Calculated properties

Within r2SCAN+rVV10, the reaction N-H* + RuCp2 → N-Ru(C5H5)* + CpH (RuCp2 = bis(cyclopentadienyl)ruthenium) on a-Si2N2O (NH2: 1.7 nm⁻², OH: 3.4 nm⁻², NH: 3.4 nm⁻²) (1.18 nm² cell) (remark: its edge-sharing tetrahedra may be unusually reactive; one patch of a glass that a learned potential made; the slab has a lower form) is found to have a length of the new Ru-N bond in the product of 1.96 Å.

The reaction N-H* + RuCp2 → N-Ru(C5H5)* + CpH (RuCp2 = bis(cyclopentadienyl)ruthenium) on NH2/H-terminated Si(100)-(2×1) (one of each per dimer, all NH2 on the same side of the dimer row) (1.18 nm² cell) was studied in r2SCAN+rVV10, where its length of the new Ru-N bond in the product equals 1.92 Å.

Within r2SCAN+rVV10, the reaction Ru(acac)2(CO)2 → Ru(acac)2(CO)* + CO (Ru(acac)2(CO)2 = bis(acetylacetonato)dicarbonylruthenium) on amorphous Si3N4 with 4.3 NH2 and 4.3 NH per 100 Å² of surface (2.33 nm² cell) (remark: its edge-sharing tetrahedra may be unusually reactive; one patch of a glass that a learned potential made; the slab has a lower form) is found to have a length of the new Ru-N bond in the product of 2.30 Å.